First-principles data

Calculations on the reaction O-[C3H7Cl2Si]* + Hf(NMe2)4 → O-Hf(NMe2)3* + [C3H7Cl2Si]NMe2* (Hf(NMe2)4 = tetrakis(dimethylamido)hafnium) at a full inhibitor layer of trichloro(propyl)silane (bound by Si(nPr)Cl3 + H* → SiC3H7Cl2* + HCl; 2.5 per nm²), less one molecule per cell, on a-HfO2 with a surface OH coverage of 6.7 per nm² (slab cell with a surface area of 1.19 nm²) with r2SCAN+rVV10 (remark: an unconfirmed saddle; one patch of a glass that a learned potential made) yield a Bader net atomic charge of the reacting O at the saddle point of -1.55 e, a Bader net atomic charge of the reacting Si at the saddle point of 2.99 e, a Bader net atomic charge of the reacting Hf at the saddle point of 2.40 e and a Bader net atomic charge of the reacting N at the saddle point of -1.22 e. Calculations on the gas-phase dissociation AsMe2Ph → AsMe2 + Ph with r2SCAN-D4//ωB97X-D3(BJ) (remark: not checked against measurements) yield a bond dissociation energy at 0 K of 2.95 eV. Calculations on the reaction Ge2H6(g) → GeH3* + GeH3* (dissociative adsorption; the two halves go to facing atoms of two dimer rows) at whichever two nearby dimer atoms give the lowest path (bare Si and bare Si) on clean Ge(001)-2×1 terminated by a monolayer of Si (lateral cell area of 2.56 nm²) with rev-vdW-DF2//r2SCAN+rVV10 (remark: not checked against measurements) yield an E_ads of the unreacted molecule (negative = bound) of -0.61 eV and an energy change from the separated reactants to the product, at the best site located of -2.27 eV. With GGA-PBEsol, we obtain for polar o-HfO2 with 6.25% of the cations replaced by Sr, placed by filling adjacent cation planes normal to its b axis in turn, and 3.12% of the O sites vacant for compensation (0 GPa, relaxed Hf30Sr2O62 supercell, single domain, 1-axis on the long axis, 3-axis on the polarization vector as defined from cubic fluorite) (remark: not checked against measurements) a piezoelectric strain coefficient d33 of -1.4 pm/V, a piezoelectric strain coefficient d31 of -4.1 pm/V, a piezoelectric strain coefficient d32 of -2.2 pm/V, a piezoelectric strain coefficient d15 of -6.4 pm/V, a piezoelectric strain coefficient d24 of 5.4 pm/V and a d33,f of a substrate-clamped film along the c axis of -3.28 pm/V. With ωB97M-V/SMD//B3LYP-D4, we obtain for the aqueous cleavage of the Si-F bond of SiH3-F by acid hydrolysis with H3O⁺ (3 further explicit waters, etchant at 1 mol/L, associative path) (remark: this method missed its lab check; no saddle was found, so a constrained structure stands in for it; probably too high, as the hydronium must stay beside the bond) a ΔG of TS1 for Si-O bond formation at 25 °C with respect to the separate reactants of 50.5 kJ mol⁻¹. Calculations on the reaction O-H* + Al(iBu)3 → O-Al(iBu)2* + isobutane (Al(iBu)3 = triisobutylaluminium) on methylated a-SiO2 slab modeling SiOCH, bearing 2.8 Si-CH3 groups and 1.4 OH groups per nm² (slab cell with a surface area of 1.45 nm²) with ωB97M-V//r2SCAN+rVV10 (remark: r2SCAN+rVV10 missed its lab check on barriers; one patch of a glass that a learned potential made; the slab may have a lower form) yield an energy of the transition state with respect to the separated reactants of -0.95 eV. Calculations on Ruddlesden-Popper Sr3Ti2O7 ((001) film clamped to the lattice of SrMoO3, space group Cmc21, the ideal Ruddlesden-Popper cell's axes a ≤ b) with GGA-PBEsol (remark: the same calculation in PBEsol on the r2SCAN+rVV10 structure missed its lab check; functionals give different space groups) yield an ε∞ along a of 5.34, a bb component of the electronic dielectric tensor of 5.34 and a clamped-ion dielectric constant in the c direction of 5.24. With scalar-relativistic r2SCAN, we obtain for a free pair of neutral rubidium and cesium atoms (unrestricted formalism, lowest electronic state obtained) a ⟨S²⟩(R = 2.4 Å) of 0.00, a ⟨S²⟩(R = 2.6 Å) of 0.00, a ⟨S²⟩(R = 2.8 Å) of 0.00, a ⟨S²⟩(R = 3 Å) of 0.00, a ⟨S²⟩(R = 3.25 Å) of 0.00 and a ⟨S²⟩(R = 3.5 Å) of 0.00. Calculations on a Zn atom (bonded to 4 O; 3.93 Å from the defect) at an O vacancy holding one H (charge -1; as H on metal; the missing O was bonded to 3 In and 1 Ga; nearest metals In at 2.1 Å, In at 2.3 Å, Ga at 2.4 Å, In at 2.6 Å and Ga at 3.7 Å) in glassy InGaZnO4 with HSE06 on r2SCAN geometries (remark: such values missed their lab check; a learned potential made the glass; metals trap two of the electrons, and in HSE06 such forms are almost never as stable as charge +1) yield a ⁶⁷Zn C_Q of -18.3 MHz. With scalar-relativistic ωB97M-V, we obtain for a free pair of neutral thallium and bismuth atoms (lowest-energy state found, with respect to the isolated atoms) (remark: not checked against measurements) a two-body interaction energy at 1 Å separation of 443.4 eV and a two-body interaction energy at 1.1 Å separation of 283.4 eV. With harmonic transition-state theory on optB88-vdW//rev-vdW-DF2, we obtain for the elementary step Al(CH3)2Cl2* + * → Al(CH3)2Cl* + Cl* on RuAl(100) with Al termination (remark: the same calculation in rev-vdW-DF2 missed its lab check on barriers) a log10(k1/s⁻¹), forward step, T = 200 °C of 13.0, a log10(k1/s⁻¹), forward step, T = 300 °C of 13.1, a log10(k1/s⁻¹), forward step, T = 400 °C of 13.1 and a common logarithm of the rate constant of the back reaction in s⁻¹ per site, at 300 °C and unit coverages of 10.1. Calculations on a substrate-free film of 10 cation layers cut parallel to (11-20) from a wurtzite-type AlN crystal (P63mc) (1 HCl adsorbed on each surface per 27 Å² cell) with r2SCAN+rVV10 (remark: not checked against measurements) yield a percentage change from bulk in the separation of cation layers 1 and 2 (labelled from the surface inwards, mean of upper and lower faces) of -5.5 %, a percentage change from bulk in the separation of cation layers 2 and 3 (labelled from the surface inwards, mean of upper and lower faces) of 0.8 %, a percentage change from bulk in the separation of cation layers 3 and 4 (labelled from the surface inwards, mean of upper and lower faces) of 0.0 %, a percentage change from bulk in the separation of cation layers 4 and 5 (labelled from the surface inwards, mean of upper and lower faces) of 0.0 % and a percentage change from bulk in the separation of cation layers 5 and 6 (labelled from the surface inwards, mean of upper and lower faces) of 0.1 %. With ωB97M-V/SMD//B3LYP-D4, we obtain for the aqueous cleavage of the Si-O bond of Si(OH)3-OAs(OH)2 (a cluster model of arsenic-doped oxide) by water (helped by H3PO4) (associative attack at 1 molar etchant, with 3 more water molecules included explicitly) (remark: this method missed its lab check) a Gibbs free energy of the reactant complex relative to the separated reactants at 25 °C of 27.7 kJ mol⁻¹, a relative Gibbs energy of intermediate 1 (adduct, 25 °C, separated reactants = 0) of 57.2 kJ mol⁻¹, a Gibbs free energy change from the isolated reactants to the second transition state (hydrogen transfer) at 25 °C of 73.2 kJ mol⁻¹, a free energy of intermediate 2 (an adduct) with respect to the isolated reactants at 25 °C of 71.2 kJ mol⁻¹, a Gibbs free energy at 25 °C of the 3rd activated complex (Si-O bond scission plus 2 hydrogen transfers) minus that of the isolated reactants of 73.6 kJ mol⁻¹ and a relative Gibbs energy of the post-reaction complex (25 °C, separated reactants as zero) of 26.2 kJ mol⁻¹. With harmonic transition-state theory on rev-vdW-DF2, we obtain for scission of surface-bound SiBr2CH3 into surface-bound CH3 and SiBr2 on Mo(110) (remark: this method missed its lab check on barriers; the path may rise further; only an estimate, as no saddle converged; further bonds break past the saddle) a log10(k1/s⁻¹), forward step, T = 200 °C of 11.0, a log10(k1/s⁻¹), forward step, T = 300 °C of 11.2, a log10(k1/s⁻¹), forward step, T = 400 °C of 11.3 and a common logarithm of the rate constant of the back reaction in s⁻¹ per site, at 300 °C and unit coverages of -1.3. With rev-vdW-DF2//r2SCAN+rVV10, we obtain for the reaction O-H* + HfCp2Cl2 → O-Hf(C5H5)Cl2* + CpH (with further changes of bonds; HfCp2Cl2 = dichlorobis(cyclopentadienyl)hafnium) on a-TiO2 with a surface OH coverage of 4.1 per nm² (slab cell with a surface area of 1.46 nm²) (remark: not checked against measurements; one patch of a glass that a learned potential made; other bonds change too) a ΔE, separated reactants → separated products of -0.75 eV and a product desorption energy of 0.06 eV. With HSE06 ΔSCF on r2SCAN+rVV10 geometries, we obtain for a surface Si atom (bonded to 3 Si, and to Cl of the adsorbate; 0.3 Å below the adsorbate-free surface's top heavy atom) beside reacted SiH2Cl2 (split into ClH2Si (on Si) and Cl (on Si)) on bare Si(100) in the p(2×2) buckled-dimer reconstruction (surface coverage 0.85 nm⁻²) (remark: its lab check passed, but had no case like this; other products may be lower) a binding energy Eb of the silicon 2p3/2 level with respect to the vacuum level of the surface without adsorbates (calibrated to one measured line) of 105.17 eV and a Si 2p3/2 binding energy shift relative to the substrate peak of 0.87 eV. With r²SCAN, we obtain for an O atom (neighbours Zn at 2.05 Å (which has 6 O), In at 2.11 Å (5 O), In at 2.15 Å (5 O), In at 2.25 Å (6 O)) in a-InGaZnO (In:Ga:Zn = 4:1:1) (defect-free, melt-quenched sample 1) (remark: not checked against measurements; a learned potential made the glass) an initial-state chemical shift of the O 1s binding energy from its mean in the defect-free film of -0.28 eV. With r2SCAN+rVV10, we obtain for hexamethyldisiloxane adsorbed on hydroxylated α-Al2O3(0001), with 15.3 bridging OH per nm² (molecular adsorption, coverage 0.73 nm⁻²) an adsorbate charge state from Bader charge analysis (net charge, electron gain negative) of -0.01 e and a VL shift upon adsorption of 0.01 eV. Calculations on gaseous Mg(NH2)(OiPr) (name: amido(isopropoxo)magnesium) with ωB97X-D3(BJ) yield a zero-point energy of 3.329 eV. Calculations on the etch step *Au + *Br → AuBr(g) (the Au is an adatom, and takes Br from the terrace) on Au(111) with 0.9 Br/nm² on the terrace (A = 1.16 nm² per surface cell) with r2SCAN+rVV10 (remark: not checked against measurements) yield a desorption energy (E_des) of the gas-phase product of 2.84 eV. With PBE0-D3(BJ)//ωB97X-D3(BJ), we obtain for the gas-phase insertion Pt(MeCp)(CH3)3 + SiH2 → Pt(SiH2CH3)(MeCp)(CH3)2 (remark: the same calculation in ωB97M-V missed its lab check on transition metals' reaction enthalpies) a reaction enthalpy ΔHr (298 K) of -363.4 kJ mol⁻¹. Calculations on gaseous allyl (name: allyl radical) with ωB97M-V//ωB97X-D3(BJ) yield an energy of the relaxed cation relative to the cation at the neutral geometry of -0.06 eV and an energy change of the anion on relaxation from the neutral geometry of -0.06 eV. With GGA-PBEsol, we obtain for t-Hf0.5Zr0.5O2 (space group P42/nmc) co-doped with 6.25% Y and 6.25% Gd on cation sites plus 3.12% compensating V_O per O site (unstressed, disorder represented by a single Hf14Zr14Y2Gd2O62 quasirandom cell) (remark: not checked against measurements; the tetragonal cell is distorted, and is tetragonal only on average; nearer to cubic than to tetragonal) a shortest edge length of the pseudo-cubic unit cell of 5.111 angstrom, a middle pseudocubic lattice parameter of 5.120 angstrom and a longest pseudocubic lattice constant of 5.123 angstrom. With transition-state theory on optB88-vdW//r2SCAN+rVV10, we obtain for bis(cyclopentadienyl)dimethylhafnium adsorbed on a full inhibitor layer of ethanol (bound by EtOH → C2H5O* + ½ H2; 6.7 per nm²), less one molecule per cell, on clean (110) surface of tungsten (surface cell area 1.48 nm², p = 10 Pa) (remark: not checked against measurements; the reference layer relaxed to a lower form; with estimated vibrations) a log10 of the equilibrium fractional coverage of the molecular (non-dissociated) precursor state at 250 °C, ignoring its reactions of -7.1. Calculations on the 8-formula-unit CaTiO3 perovskite supercell with 3 Sn substituted for Ti (single quasirandom supercell with P1 symmetry at zero stress, pseudocubic axes a, b, c from shortest to longest) with PBEsol on r2SCAN+rVV10 geometries (remark: not checked against measurements) yield a mean Z*aa(Ca) of 2.40 e, an average Born effective charge of Ca along the b axis of 2.45 e, a mean Born effective charge Z*cc of Ca of 2.47 e, a mean Z*aa(Sn) of 4.42 e, an average Born effective charge of Sn along the b axis of 4.47 e and a mean Born effective charge Z*cc of Sn of 5.07 e. Calculations on an In atom (bonded to 5 O at 2.08 to 2.33 Å; 3.6 Å into the amorphous InGaZnO4 from the interface) in a stack of amorphous SiO2 on an amorphous InGaZnO4 substrate (structural model 2) with r2SCAN ΔSCF on HSE06 geometries (remark: atoms' shifts narrowly missed their lab check; one small model of the interface) yield an In 3d core-level shift with respect to the mean binding energy in the a-InGaZnO4 interior of 0.23 eV. Calculations on the formation of the Ni(OH)⁺/F⁻ ion pair in electron collisions with free NiF(OH) molecules with ωB97M-V//ωB97X-D3(BJ) (remark: not checked against measurements) yield a thermodynamic threshold (T = 0 K) of 10.11 eV. Calculations on Si-Cl cleavage in Si(SiH3)3-Cl by F⁻ (halogen-etched Si cluster model, aqueous) (no further explicit waters, etchant at 1 mol/L, direct path with no adduct) with DLPNO-CCSD(T)/CBS//B3LYP-D4 plus ωB97M-V/SMD solvation (remark: this method missed its lab check; no saddle was found, so a constrained structure stands in for it; with so few waters the separated reactants lie too high, so the etchant seems too reactive) yield a free-energy barrier from the separated reactants for Si–F bond formation and Si–Cl bond cleavage at 25 °C of 21.9 kJ mol⁻¹. Calculations on H interstitial in amorphous In-Zn-O (In:Zn = 1:2) (average over samples) with HSE06 (relaxed in HSE06) + transition-state theory with r2SCAN prefactors (remark: a learned potential made the glass; the activation energy is too high, to judge by measurements) yield a log10 defect diffusivity (cm²/s), 100 °C, EF at conduction band minimum, trapping at q = -1 of -17.9, a log10 defect diffusivity (cm²/s), 200 °C, EF at conduction band minimum, trapping at q = -1 of -14.3, a log10 defect diffusivity (cm²/s), 300 °C, EF at conduction band minimum, trapping at q = -1 of -12.0 and a log10 defect diffusivity (cm²/s), 400 °C, EF at conduction band minimum, trapping at q = -1 of -10.4. Calculations on the gas-phase dissociation GeH2MeCl → GeH2Me + Cl with CCSD(T)//ωB97X-D3(BJ) (remark: not checked against measurements) yield a bond dissociation energy at 0 K of 4.24 eV. Calculations on SiH2Cl2 on Si-terminated TaSi2(10-12) with detailed balance with unit sticking on rev-vdW-DF2 (remark: this method missed its lab check on binding energies; some starts fell apart, so it may be short-lived) yield a log₁₀ of the desorption rate coefficient in s⁻¹ at 200 °C of 7.8, a log₁₀ of the desorption rate coefficient in s⁻¹ at 300 °C of 9.4 and a log₁₀ of the desorption rate coefficient in s⁻¹ at 400 °C of 10.4. Calculations on the reaction Hf-O + H2 → Hf-H + H-O of one molecule with one Hf-O bond in HfSiO4 with an amorphous structure (one bond chosen for a low-lying TS, d(Hf–O) = 2.1 Å, ∠Hf–O–Hf = 97° and 108° from this bond, 5 O on the attacked Hf, 3 Hf on the leaving O) with r2SCAN+rVV10 (remark: this method missed its lab check on reaction energies; a learned potential made the glass; the search is unsure in glasses with a metal; the attacked bond doesn't fully break) yield a ΔE_rxn (vs. free molecule + empty glass, negative = favourable) of 0.90 eV.